Simulation summary

crystal  system  theory  remark  result
a-Si3N4 with an areal density of 4.3 per nm² for NH2 and 4.3 per nm² for NH  reaction N-H* + HfCp(NMe2)3 → N-Hf(C5H5)(NMe2)2* + HNMe2 (HfCp(NMe2)3 = (cyclopentadienyl)tris(dimethylamido)hafnium) at a full inhibitor layer of butyltrihydroxysilane (bound by Si(nBu)(OH)3 + NH2* → SiC4H11O3* + NH3; 3.4 per nm²), less one molecule per cell,, 1.16 nm² cell  r2SCAN+rVV10  an unconfirmed saddle; one patch of a glass that a learned potential made; the reference layer relaxed to a lower form; the slab has a lower form  qB(reacting H, TS) from Bader charge analysis 0.45 e; qB(reacting Hf, TS) from Bader charge analysis 2.40 e
amorphous SiO2 film surface with an areal OH density of 4.1/nm²  reaction O-H* + LaCp3 → O-La(C5H5)2* + CpH (LaCp3 = tris(cyclopentadienyl)lanthanum), 1.45 nm² cell  r2SCAN+rVV10  one patch of a glass that a learned potential made; the slab has a lower form  qB(reacting H, TS) from Bader charge analysis 0.44 e; qB(reacting La, TS) from Bader charge analysis 1.96 e
hydroxylated monoclinic HfO2(001), with 7.6 bridging OH per nm²  reaction O-H* + ZrCl4 → O-ZrCl3* + HCl (first ligand exchange), 1.06 nm² cell  r2SCAN+rVV10  charges from the smooth valence density  atoms-in-molecules (Bader) charge on the reacting hydrogen in the activated complex 0.48 e; atoms-in-molecules (Bader) charge on the reacting zirconium in the activated complex 2.51 e; atoms-in-molecules (Bader) charge on the reacting chlorine in the activated complex -0.53 e